Task: estimate the r²SCAN on HSE06 geometries result for a lanthanum dopant on an aluminum site complexed with a zirconium dopant on an aluminum site in sapphire (Al2O3) (charge 0, spin 1/2, about C3 symmetry, nucleus: Al with 6 O at 1.84 to 2.01 Å, 3.56 Å from the atom with the most spin, mean of 3 alike) (remark: the isotropic part lacks core polarization).
Answer: ²⁷Al Fermi contact coupling A_iso 3.21 MHz and ²⁷Al dipolar hyperfine coupling b (A∥ = a_iso + 2b) 0.52 MHz

Q: What does DFT-r2SCAN give for a magnesium dopant on a silicon site complexed with interstitial fluorine in 4H-SiC (P63mc, hexagonal) (4H polytype, charge -1, C1 but nearly Cs symmetry, local vibrational mode: the 3rd highest of 6 found about its light atoms, mostly of atoms other than the defect's F and Mg) (remark: the structure changed as it relaxed; further local modes may be missing; may lie within the host's longitudinal optical band)?
A: The fraction of the mode's kinetic energy on a C atom 2.03 Å from the defect's Mg atom (larger fraction of 2 such atoms) is 0.35 and the lower of the kinetic energy distribution (KED) fractions for the 2 carbon atoms 2.03 Å from the defect's magnesium is 0.27.

Task: estimate the DFT-r2SCAN result for an In atom (with a share of the trapped electrons; neighbours O at 2.17, 2.20 and 2.29 Å; nearest metal In at 2.92 Å; 4.08 Å from the defect) at an O vacancy holding one H (charge -1; as H on metal; the missing O was bonded to 2 In and 2 Ga; nearest metals Ga at 1.8 Å, In at 2.4 Å, Ga at 2.5 Å, In at 3.1 Å and In at 3.3 Å) in amorphous In-Ga-Zn-O (In:Ga:Zn = 2:3:1) (remark: a learned potential made the glass; it may ionize in a larger cell; metals trap two of the electrons, and in HSE06 such forms are almost never as stable as charge +1).
Answer: gain ΔNs in sphere-integrated s-state occupation, referenced to the same atom in the defect-free system 0.29

Task: estimate the r²SCAN on r²SCAN+rVV10 geometries result for an N atom (in C4H12N2Sb; bonded to 2 C and Sb; one of 2 alike) of the adsorbed product of the step Si-H* + Sb(NMe2)3 → Si-Sb(NMe2)2* + HNMe2 on H-terminated Si(100)-(2×1) (one H per dimer atom) (at a coverage of 0.85/nm²) (remark: the product may have lower forms).
Answer: ground-state QTAIM charge of N -1.24 e and initial-state N 1s CLS range over like atoms (max − min) 0.10 eV

Q: What does DFT-r2SCAN give for a free-standing 0.74 nm diameter [0001] nanowire of Re (P63/mmc) (13 atoms per repeat) (remark: magnetic here, unlike the bulk, perhaps spuriously)?
A: The max. site magnetic moment is 0.26 Bohr magnetons, the minimum local magnetic moment (negative if antiparallel to the largest) is -0.17 Bohr magnetons and the sum of local magnetic moments per 13-atom cell is 1.42 Bohr magnetons.

Q: What does harmonic transition-state theory on r²SCAN+rVV10//rev-vdW-DF2 give for the decomposition of surface-bound IrH(PF3)4 to surface-bound Ir(PF3)4 and H on Ir(111) with 5.6 coadsorbed CO per nm² (supercell area of 1.61 nm²) (remark: the same calculation in rev-vdW-DF2 missed its lab check on clean surfaces' barriers; an adsorbed state may be short-lived; the barrier may be too high, as the path starts above the reactants' lowest state; may be too fast, as any rise to the separated fragments isn't counted)?
A: The log10 k_fwd (s⁻¹) at 200 °C is 4.4, the log10 k_fwd (s⁻¹) at 300 °C is 5.8 and the log10 k_fwd (s⁻¹) at 400 °C is 6.8.

Task: estimate the RPBE result for a Si dangling bond with three Si back-bonds in the near-interface region of Si(001) covered by HfO2 (0.7 Å into the Si from interface 2, the lower (001) face of Si against HfO2, total charge 0, reaction: Si-F + H2O → Si-OH + HF) (remark: one path at one site in one model; an end point may not be fully relaxed; more than one step, with one saddle converged; the path dips below its start; not checked against measurements).
Answer: activation barrier in the forward direction 0.79 eV

Task: estimate the r²SCAN+rVV10 result for a bilayer of GaSe-type In2SeTe (Se-In-In-Te from the bottom) with its upper layer shifted 5/6 of the cell's long diagonal from AbbA AccA stacking (sites lettered from the bottom, anions in capitals, AbbA BaaB is at 1/3) (remark: not checked against measurements).
Answer: stacking energy relative to AbbA BaaB 58.90 meV per unit cell, d_int (distance between the layers' facing atomic planes) 3.713 Å and electrostatic potential offset between vacuum plateaus (top minus bottom) 556.7 mV

Q: What does optB88-vdW//rev-vdW-DF2 give for bond scission in MoI4* giving MoI3* + I* on Si-terminated tetragonal MoSi2(112) after adsorption of an additional 16.9 Si atoms nm⁻² (supercell area of 1.24 nm²) (remark: the same calculation in rev-vdW-DF2 missed its lab check on clean surfaces' barriers; the surface itself rearranges; the layer rearranges into a lower form than its reference; the layer has a lower arrangement that the search missed; counts from the reactant's rearranged layer)?
A: The activation barrier relative to the adsorbed reactant is 0.22 eV.

Q: What does r²SCAN on HSE06 geometries give for Pt on Ga's site in wurtzite GaN (P63mc) (charge +2, spin 1/2, about Cs symmetry, nucleus: Ga with 4 N at 1.92 to 2.01 Å, 3.28 Å from the atom with the most spin, mean of 2 alike)?
A: The CQ(⁶⁹Ga) is 23.1 MHz and the net spin within the atom's Voronoi cell is 0.006 electrons.

Task: estimate the DFT-PBEsol result for randomly distributed Al vacancies in Al2La (Fd-3m, cubic) (9% of Al sites, equivalent to 5.9 per 100 total lattice sites).
Answer: mass density 4.83 g cm⁻³ and volume dilatation referred to a perfect lattice of as many sites (uncertain by no less than 0.5 percentage points) -1.2 %

Q: What does ωB97X-D3(BJ) give for the pre-reaction adduct of MoO2F2 and HN(CH3)2 on the gas-phase protolysis path yielding MoO2(N(CH3)2)F + HF (spin singlet)?
A: The relative entropy at 298 K and 1 bar (vs. separated reactants) is -171.7 J/(mol K) and the Hirshfeld charge of the first reactant fragment is -0.28 e.

Q: What does HSE06 (relaxed in HSE06) give for Cl on O's site in amorphous In-Ga-Zn oxide (In:Ga:Zn = 3:1:1) (mean over sites) (remark: a learned potential made the glass; not checked against measurements; some of the neutral vacancies are shallow in r2SCAN, and may ionise in a larger cell)?
A: The Fermi level, counted upwards from the conduction band minimum, at which the ion takes two electrons and parts into a neutral O vacancy and a distant ion (charge +1) is 0.76 eV.

Q: What does r²SCAN+rVV10 with HSE06 band edges give for a cobalt dopant on a hafnium site in CdI2-type HfS2 (optimal growth conditions for doping, Co at -0.9 eV and Hf at -4.75 eV on a chemical-potential scale where the pure elements are 0) (remark: not checked against measurements)?
A: The E_form at the VBM (q = +1) is 2.10 eV, the E_form at the VBM (q = 0) is 1.96 eV, the E_form at the VBM (q = -1) is 2.30 eV and the E_form (EF at midgap) is 1.37 eV.

Task: estimate the DFT-HSE06 result for Hf on Si's site next to Hf on Si's site in β-Si3N4 (P63/m) (in its lowest form at each charge) (remark: not checked against measurements).
Answer: change in defect formation energy at -1.5% volumetric strain under hydrostatic deformation, charge state 0 569 meV, change in defect formation energy at +1.5% volumetric strain under hydrostatic deformation, charge state 0 -561 meV, change in defect formation energy at -2% biaxial strain in the (001) plane for charge state 0 800 meV, change in defect formation energy at +2% biaxial strain in the (001) plane for charge state 0 -942 meV, ΔE_form (-1% strain, uniaxial stress ∥ [100], q = 0, most stable orientation) 60 meV and ΔE_form (+1% strain, uniaxial stress ∥ [100], q = 0, most stable orientation) -182 meV

Task: estimate the r²SCAN+rVV10 result for an O atom (in C7H12HfNO; bonded to H and Hf, and to Zr of the surface) of the adsorbed product of the step O-Hf(C5H5)(NMe2)2* + H2O → O-Hf(C5H5)(NMe2)(OH)* + HNMe2 (earlier: HfCp(NMe2)3 binds at O-H and loses NMe2 as HNMe2) on hydroxylated monoclinic ZrO2(001) surface (7.5 bridging OH/nm²) (at a coverage of 0.93/nm²) (remark: the product may have lower forms).
Answer: bond length d(O-H) 0.96 Å, bond length d(O-Hf) 2.07 Å, O(adsorbate)-Zr(surface) bond distance 2.27 Å and Δz above the uppermost heavy atom of the adsorbate-free surface 0.8 Å